At the r2SCAN meta-GGA level, a neutral Be monovacancy (VBe) (8-fold site) in Be5Zr [P6/mmm, #191] (supercell of 54 atoms, under zirconium-rich conditions) shows a formation energy of 2.39 eV. According to DFT (PBEsol), neutral Ge on the Si site (GeSi) (site 2 of 2) in SnGeSi2O8 [Pm, #6] (48-atom host supercell, chemical potentials taken from the elemental phases) has a formation energy of 2.85 eV. At the DFT-LDA level, a neutral O monovacancy (VO) (site 4 of 5) in AlPb2TaO6 [Pmm2, #25] (40-atom host supercell, chemical potentials taken from the elemental phases) (remark: doubtful: it includes the strain energy of another functional's geometry) shows a formation energy of 6.24 eV. According to DFT (PBE), a neutral La vacancy in ZnLa2TiO6 [R-3] (30-atom cell, from the pure elements) has a formation energy of 11.69 eV. According to DFT (PBEsol), a neutral Y monovacancy (VY) in YAl3O6 [R3, #146] (40-atom host supercell, chemical potentials taken from the elemental phases) has a formation energy of 12.71 eV. At the PET-MAD-S 1.6 (machine-learned potential) level, a neutral Si-on-W antisite in tetragonal WSi2 [I4/mmm] (27-atom cell, Si-rich) shows a formation energy of 3.65 eV. At the DFT (PBEsol) level, a neutral phosphorus antisite on the lutetium site in xenotime-type lutetium phosphate (36 atoms per supercell, pure elements as reference) shows a formation energy of 8.88 eV. At the DFT (PBE) level, a neutral N monovacancy (VN) (site 1 of 3) in ordered Zr0.6Ti0.4N [R-3m, #166] (40-atom host supercell, chemical potentials taken from the elemental phases) shows a formation energy of 2.72 eV. At the PET-OMat-S (machine-learned potential) level, a neutral W vacancy (site 3 of 4) in TiW7 [P2/m] (32-atom cell, Ti-rich) shows a formation energy of 3.62 eV. According to DFT (PBE), a neutral Sb monovacancy (VSb) in cubic Li3Sb (supercell of 64 atoms, under lithium-rich conditions) (remark: doubtful: it includes the strain energy of another functional's geometry) has a formation energy of 0.83 eV. According to r2SCAN meta-GGA, the neutral Li interstitial (Li_i) in Ge2SiN4 [I-42d, #122] (28-atom host supercell, chemical potentials taken from the elemental phases) has a formation energy of 3.11 eV. According to MACE-MPA-0 (machine-learned potential), neutral Ga on the As site (GaAs) in GaAlAsSb [R3m, #160] (28-atom host supercell, chemical potentials taken from the elemental phases) has a formation energy of 1.22 eV. At the r2SCAN meta-GGA level, a neutral Y-on-Pt antisite in YPtGa3 [I-4m2] (25-atom cell, from the pure elements) shows a formation energy of 2.60 eV. At the PBE+D3(BJ) level, a neutral O monovacancy (VO) (next to 1 Al) in In2GaAlO6 [P-6m2, #187] (30-atom host supercell, chemical potentials taken from the elemental phases) (remark: doubtful: it includes the strain energy of another functional's geometry) shows a formation energy of 4.66 eV. According to rSCAN, neutral interstitial Te (Te_i) in KLiTe [P4/nmm, #129] ((001) biaxial strain ε = +1.5%, 24-atom cell, relative to the pure elements) (remark: doubtful: it includes the strain energy of another functional's geometry) has a formation energy of 1.78 eV. According to DFT (PBEsol), the neutral H interstitial (H_i) in Sc2In2AlN5 [R3m, #160] (40-atom host supercell, chemical potentials taken from the elemental phases) has a formation energy of 1.89 eV. At the SevenNet-0+D3(BJ) (machine-learned potential) level, neutral interstitial Ba (Ba_i) in rocksalt BaS (supercell of 32 atoms, under sulfur-rich conditions) shows a formation energy of 6.55 eV. At the DFT-LDA level, a neutral In monovacancy (VIn) (site 2 of 2) in ε-InSe [P-6m2, #187] (supercell of 32 atoms, under selenium-rich conditions) (remark: doubtful: it includes the strain energy of another functional's geometry) shows a formation energy of 1.59 eV. At the DFT (PBE) level, a neutral Ru monovacancy (VRu) in CsCl-type RuAl (supercell of 32 atoms, under aluminum-rich conditions) shows a formation energy of 0.30 eV. According to DFT (PBEsol), a neutral Ga monovacancy (VGa) in InGaPSb [R3m, #160] (28-atom host supercell, chemical potentials taken from the elemental phases) has a formation energy of 0.58 eV. According to PBE+D3, a neutral In monovacancy (VIn) in CuInSSe [Pmm2, #25] (32-atom host supercell, chemical potentials taken from the elemental phases) (remark: doubtful: it includes the strain energy of another functional's geometry) has a formation energy of 2.58 eV. At the LAK level, a neutral N monovacancy (VN) in Ta5NbN6 [P-6, #174] (36-atom host supercell, chemical potentials taken from the elemental phases) (remark: doubtful: it includes the strain energy of another functional's geometry) shows a formation energy of 3.27 eV. At the r2SCAN meta-GGA level, a neutral N monovacancy (VN) (site 2 of 4) in ordered Sc0.875Al0.125N [C2/m, #12] (32-atom host supercell, chemical potentials taken from the elemental phases) (remark: doubtful: it includes the strain energy of another functional's geometry) shows a formation energy of 3.70 eV. According to PET-OMat-S (machine-learned potential), a neutral C monovacancy (VC) in Nb3CN2 [P-6m2, #187] (24-atom host supercell, chemical potentials taken from the elemental phases) has a formation energy of 2.12 eV. According to DFT (PBEsol), neutral interstitial Pd (Pd_i) in Pd [Fm-3m, #225] (27-atom host supercell, chemical potentials taken from the elemental phases) has a formation energy of 6.75 eV. According to DFT-LDA, a neutral Ti monovacancy (VTi) in TiN [I4/mmm, #139] (-4.5% biaxial (001) strain, 32-atom supercell, N-rich conditions) has a formation energy of -0.70 eV. At the MACE-MPA-0+D3(BJ) (machine-learned potential) level, the neutral O interstitial (O_i) in Mg2CdZn3Te6 [P3m1, #156] (36-atom host supercell, chemical potentials taken from the elemental phases) shows a formation energy of -2.38 eV. According to r²SCAN+rVV10, a neutral Te monovacancy (VTe) (next to 3 Sb) in SnBiSbTe4 [R3m, #160] (28-atom host supercell, chemical potentials taken from the elemental phases) (remark: doubtful: it includes the strain energy of another functional's geometry) has a formation energy of 1.84 eV. According to DFT (PBEsol), neutral interstitial Ti (Ti_i) in ordered Zr0.75Ti0.25O2 [I-42m, #121] (24-atom host supercell, chemical potentials taken from the elemental phases) has a formation energy of 0.87 eV. According to DFT (PBE), a neutral S monovacancy (VS) in MgGeSSe [R3m, #160] (28-atom host supercell, chemical potentials taken from the elemental phases) has a formation energy of 2.52 eV. At the r²SCAN+D3(BJ) level, neutral interstitial O (O_i) in sinoite (Si2N2O) (30-atom host supercell, chemical potentials taken from the elemental phases) (remark: doubtful: it includes the strain energy of another functional's geometry) shows a formation energy of 1.45 eV. At the revPBE level, a neutral Zr-on-Ba antisite in Ba2ZrHfO6 [P4/mmm] (30-atom cell, from the pure elements) (remark: doubtful: it includes the strain energy of another functional's geometry) shows a formation energy of 4.07 eV.